Computed values

1. Ta₃CoB₄ (I4₁/amd, #141): DFT (r2SCAN) mass density 13.00 g/cm3, energy above the convex hull of competing phases 31 meV/atom, cohesive energy Ec 7.40 eV/atom, DOS at the Fermi level 0.30 per eV per atom
2. PtAu₂MoO₆ (Pbca, #61): DFT (r2SCAN) formation energy -0.95 eV/atom
3. zinc aluminum sulfide (ZnAl₂S₄) (Cc, #9): DFT (r2SCAN) formation energy -1.10 eV/atom
4. LiCoTe (F4̄3m, #216): DFT (r2SCAN) net magnetization 0.67 Bohr magnetons per atom
5. Tl2RaGeTe4 (P21/c), (10-1) surface: DFT (r2SCAN) surface energy γ 0.15 J/m2
6. Ti3SnN (Pm-3m): DFT (r2SCAN) bulk elastic modulus 151 GPa
7. Ga₂RuOS₂ (P1, #1): r2SCAN+rVV10 net magnetization 0.00 Bohr magnetons per atom
8. La₄NiSb₅ (P4/nmm, #129), no spin: r2SCAN+rVV10 formation energy -1.22 eV/atom
9. MgCoO₃ (P1̄, #2): r2SCAN+U net magnetization 0.00 Bohr magnetons per atom
10. CuHfF₂ (P2/c, #13): DFT (r2SCAN) formation energy -2.50 eV/atom
11. SrWBS₅ (Pc, #7): DFT (r2SCAN) mass density 4.10 g/cm3, energy above the convex hull of competing phases 138 meV/atom, cohesive energy Ec 4.84 eV/atom
12. PdVSe4 (P-3m1): DFT (r2SCAN) cell volume per atom 21.4 Å3/atom